DFT results

Formula	Case	Method	Remark	Result
non-crystalline In–Ga–Zn oxide with [In]:[Ga]:[Zn] = 5:1:6	O atom (bonded to 2 In and 2 Zn; 3.07 Å from the defect) at an O vacancy with one H 2.5 Å away (charge -1; as H on metal; the missing O was bonded to 2 In and 2 Zn; the metals nearest to the vacant site are In at 1.6 Å, In at 1.9 Å, In at 2.5 Å, Zn at 2.5 Å and Zn at 2.8 Å)	LAK on r²SCAN geometries	such values missed their lab check; a learned potential made the glass; it may ionize in a larger cell; metals trap two of the electrons, and in HSE06 such forms are almost never as stable as charge +1; includes a lasting rearrangement of the glass; the sign means little, as η is near 1	nuclear quadrupole coupling constant C_Q of ¹⁷O 2.55 MHz
non-crystalline In–Ga–Zn oxide with [In]:[Ga]:[Zn] = 2:1:1	O atom (bonded to 3 In and 1 Zn; 3.90 Å from the defect) at an O vacancy (charge 0; the missing O was bonded to 2 In, 1 Ga and 1 Zn; nearest metals Ga at 2.2 Å, Zn at 2.2 Å, In at 2.3 Å, In at 2.6 Å and In at 3.0 Å)	r²SCAN	such values missed their lab check; a learned potential made the glass; includes a lasting rearrangement of the glass	nuclear quadrupole coupling constant C_Q of ¹⁷O 2.06 MHz; EFG asymmetry parameter η 0.66